When CsRb₂I₃ (space group #164) is calculated with PET-OMAD-S (machine-learned potential), the elastic constant C44 is 7.87 GPa, the Poisson's ratio (Hill average) is 0.301, the longitudinal speed of sound in a polycrystal is 2.049 km/s, the transverse speed of sound in a polycrystal is 1.093 km/s and the elastic Debye temperature is 98.23 K. When La₂PtZnN (space group #123) is calculated with PET-OMat-S (machine-learned potential), the elastic constant C44 is 39.60 GPa, the Poisson's ratio (Hill average) is 0.306, the longitudinal speed of sound in a polycrystal is 4.022 km/s, the transverse speed of sound in a polycrystal is 2.128 km/s and the elastic Debye temperature is 256.8 K. When RbPdO₆Br (space group #149) is calculated with SevenNet-0+D3(BJ) (machine-learned potential), the elastic constant C44 is 14.84 GPa, the Poisson's ratio (Hill average) is 0.314, the longitudinal speed of sound in a polycrystal is 4.325 km/s, the transverse speed of sound in a polycrystal is 2.253 km/s and the elastic Debye temperature is 297.4 K. When Mg₂CuAlSe₄ (space group #121) is calculated with PET-OMAD-S (machine-learned potential), the elastic constant C44 is 23.96 GPa, the Poisson's ratio (Hill average) is 0.345, the longitudinal speed of sound in a polycrystal is 4.508 km/s, the transverse speed of sound in a polycrystal is 2.193 km/s and the elastic Debye temperature is 255.6 K. When NbAgAu (space group #194) is calculated with MACE-MPA-0 (machine-learned potential), the elastic constant C44 is 29.77 GPa, the Poisson's ratio (Hill average) is 0.349, the longitudinal speed of sound in a polycrystal is 4.239 km/s, the transverse speed of sound in a polycrystal is 2.042 km/s and the elastic Debye temperature is 263.6 K. We ran PET-OMat-S (machine-learned potential) on CsRbH2Cl4 (space group I422) and found that its elastic constant C44 is 4.58 GPa, its Poisson's ratio (Hill average) is 0.295, its longitudinal speed of sound in a polycrystal is 2.659 km/s, its transverse speed of sound in a polycrystal is 1.433 km/s and its elastic Debye temperature is 153.3 K. We ran MACE-MPA-0 (machine-learned potential) on MgZr₂Sn (space group #139) and found that its elastic constant C44 is 75.03 GPa, its Poisson's ratio (Hill average) is 0.301, its longitudinal speed of sound in a polycrystal is 4.987 km/s, its transverse speed of sound in a polycrystal is 2.660 km/s and its elastic Debye temperature is 317.4 K. We ran MACE-MPA-0 (machine-learned potential) on CdInGaSiO₆ (space group #146) and found that its elastic constant C44 is 54.72 GPa, its highest zone-centre vibration of the computed cell is 686.4 cm⁻¹, its energy of mixing from CdIn2SiO6 and CdGa2SiO6 in the R3 structure is -19.11 meV/atom, its Poisson's ratio (Hill average) is 0.323, its longitudinal speed of sound in a polycrystal is 6.434 km/s and its transverse speed of sound in a polycrystal is 3.289 km/s. When Nb₂NiAl₈ (space group #123) is calculated with MACE-MPA-0 (machine-learned potential), the elastic constant C44 is 80.92 GPa, the Poisson's ratio (Hill average) is 0.289, the longitudinal speed of sound in a polycrystal is 6.876 km/s, the transverse speed of sound in a polycrystal is 3.745 km/s and the elastic Debye temperature is 499.8 K. We ran PBEsol on Nb4Au3 (space group P6/mmm) and found that its elastic constant C44 is 79.13 GPa, its Poisson's ratio (Hill average) is 0.336, its longitudinal speed of sound in a polycrystal is 4.787 km/s, its transverse speed of sound in a polycrystal is 2.382 km/s and its elastic Debye temperature is 306.9 K. When Ca₃Al (space group #187) is calculated with MACE-MPA-0 (machine-learned potential), the elastic constant C44 is 8.51 GPa and the Poisson's ratio (Hill average) is 0.359. We ran SevenNet-l3i5 (machine-learned potential) on CaPtAuIn (space group #160) and found that its elastic constant C44 is 19.00 GPa, its Poisson's ratio (Hill average) is 0.364, its longitudinal speed of sound in a polycrystal is 3.083 km/s, its transverse speed of sound in a polycrystal is 1.425 km/s and its elastic Debye temperature is 168.3 K. When Ni₂AuCu (space group #123) is calculated with PET-OMat-S (machine-learned potential), the elastic constant C44 is 90.23 GPa, the Poisson's ratio (Hill average) is 0.346, the longitudinal speed of sound in a polycrystal is 4.539 km/s, the transverse speed of sound in a polycrystal is 2.200 km/s and the elastic Debye temperature is 314.8 K. When Ta₂CoAl₃ (space group #166) is calculated with SevenNet-l3i5 (machine-learned potential), the elastic constant C44 is 76.46 GPa, the Poisson's ratio (Hill average) is 0.303, the longitudinal speed of sound in a polycrystal is 5.359 km/s, the transverse speed of sound in a polycrystal is 2.848 km/s and the elastic Debye temperature is 386.7 K. When TiV2Ir (space group P42/mmc) is calculated with PET-OMat-S (machine-learned potential), the elastic constant C44 is 75.65 GPa, the Poisson's ratio (Hill average) is 0.330, the longitudinal speed of sound in a polycrystal is 5.680 km/s, the transverse speed of sound in a polycrystal is 2.863 km/s and the elastic Debye temperature is 393.6 K. When SnGe3Si2N8 (space group R-3m) is calculated with PET-OMat-S (machine-learned potential), the elastic constant C44 is 153.5 GPa, the Poisson's ratio (Hill average) is 0.198, the Vickers hardness (empirical estimate) is 25.48 GPa, the longitudinal speed of sound in a polycrystal is 8.720 km/s, the transverse speed of sound in a polycrystal is 5.351 km/s and the elastic Debye temperature is 811.8 K.